Calculations on a neutral Li vacancy in LiH2AsOF6 (Imma, #74) (supercell size: 44 atoms) with HSE06 yield a calculated largest spacing between adjacent energy levels near the Fermi level of 6.234 eV, a calculated gap between the highest occupied and lowest unoccupied levels of 0.110 eV and a net magnetic moment of the simulation cell (spin only) of 1 μB.

Calculations on a neutral Li vacancy in ordered Na0.75Li0.25I (Cmmm, #65) (supercell size: 32 atoms) with HSE06 yield a calculated largest spacing between adjacent energy levels near the Fermi level of 4.775 eV and a calculated gap between the highest occupied and lowest unoccupied levels of 0.000 eV.